Calculated properties

formula, symmetry, theory, remark, ω_max(Γ) [cm-1]
Cu5Ni, P4/mmm, DFT (PBEsol), without LO-TO splitting, 277